Formula; Space group; System; Theory; Result
CoAg; R-3m; -0.8% biaxial strain in the (0001) plane; EAM (force field); volume 14.2 Å³/atom
monoclinic Y4Pb3Si5; C2; -; r²SCAN; mean distance from the Pb site to its 3 nearest neighbours 2.817 Å
trigonal NiAgCu2Al6; P3m1; -; GGA-PBEsol; formation energy -0.25 eV/atom
orthorhombic CuNi; Pmma; on the lattice of CuPt; HSE; calculated band gap 0.00 eV